* gaseous La(iPrCp), name: (isopropylcyclopentadienyl)lanthanum: ωB97M-V//ωB97X-D3(BJ) La 5d share of the extra electron's orbital in the relaxed anion 73 %, La 6s share of the extra electron's orbital in the relaxed anion 11 %, C 2p share of the extra electron's orbital in the relaxed anion 8 %, share of the extra electron's orbital in the relaxed anion that lies outside the free atoms' occupied shells 8 %, root-mean-square radius of the extra electron's orbital in the relaxed anion 2.2 Å
* gaseous La(SH), name: (sulfanyl)lanthanum: ωB97M-V//ωB97X-D3(BJ) La 5d share of the extra electron's orbital in the relaxed anion 79 %, La 6s share of the extra electron's orbital in the relaxed anion 12 %, share of the extra electron's orbital in the relaxed anion that lies outside the free atoms' occupied shells 9 %, root-mean-square radius of the extra electron's orbital in the relaxed anion 2.1 Å